Computed values

HSE06 hybrid DFT run on rock-salt calcium monoselenide (110) surface, t_film = 8.4 Å finished: ionization potential = 5.06 eV
HSE06 hybrid DFT run on thallium indium selenide (101) surface (No. 140), t_film = 5.1 Å finished: electron affinity = 3.22 eV
r2SCAN meta-GGA run on PdNiSi (10-10) surface (No. 189), t_film = 5.3 Å finished: work function = 4.70 eV
HSE06@PBE run on GaAl2N2As (No. 4) finished: computed band gap = 2.89 eV
GFN1-xTB (tight binding) run on ordered Sn0.125Si0.875 (No. 156) finished: density of states within about 0.4 eV of the Fermi level = 0.115 states/eV per atom
DFT-LDA run on TiPd3Si3Ge (No. 6) (remark: doubtful: it includes the strain energy of another functional's geometry) finished: formation energy = -0.52 eV per atom
DFT-LDA run on covellite CuS (P63/mmc), Sb substituting for Cu (3-fold site), 16.7% Sb (remark: doubtful: the cell's symmetry or starting geometry may have kept it from a lower structure) finished: density of states within about 0.4 eV of the Fermi level = 0.448 states/eV per atom
MACE-MPA-0 (machine-learned potential) run on In2Ga9GeAs12 (No. 8), two dopants in close proximity finished: interaction energy of the pair (negative for attraction) = 0.033 eV